First-principles data

## first transition state in the aqueous cleavage of the Sc-O bond of Sc(OH)2(H2O)-OSi(OH)3 (a cluster model of a silicate of Sc) by H3PO4, 3 further explicit waters, etchant at 1 mol/L, a path on which the metal first binds the new group; at this point: Sc-O forms
B3LYP-D4/C-PCM results
interatomic distance r(Sc-O) for the bond to the departing group: 1.932 Å
imaginary frequency (absolute value): 103 1/cm
incipient Sc–O bond length: 2.851 Å
angle between the forming bond and the leaving-group bond: 91 degrees

## protolytic cleavage of a ligand from ScBr3 by CH3C(O)OH yielding Sc(CH3C(O)O)Br2 and HBr in the gas phase
ωB97X-D3(BJ) results
new Sc–O bond length in the first product: 2.07 Å
BO_Mayer(Sc–O) of the new bond in product 1: 1.16
Hirshfeld partial charge on the Sc atom of the first product: 0.59 e
new H–Br bond length in the second product: 1.42 Å
Mayer's bond order for the new hydrogen-bromine bond in the second-listed product: 0.99